DFT results

crystal & system & functional & remark & result \\
\hline
bare Mo(110) & Al atom (in AlCl; bonded to Cl, and to 4 Mo of the surface) of reacted AlCl3 (split into AlCl (on Mo) and 2 × Cl (on Mo)), coverage 0.89 per nm² & r2SCAN+rVV10 & other products may be lower & internuclear distance of the aluminum-chlorine bond 2.10 Å; minimum adsorbate–substrate bond length d(Al–Mo) 2.57 Å; longest adsorbate–surface Al–Mo bond 2.99 Å; height relative to the topmost heavy atom of the surface before adsorption 2.1 Å \\
MgO(111) after surface hydroxylation, with 13.1 OH/nm² in bridging positions & Al atom (bonded to 3 Cl, and to 3 O of the surface) of intact adsorbed AlCl3, 1.09 nm⁻² coverage & r2SCAN+rVV10 & - & internuclear distance of the aluminum-chlorine bond 2.27 Å; adsorbate–surface Al–O bond length 2.00 Å; height relative to the topmost heavy atom of the surface before adsorption 1.4 Å \\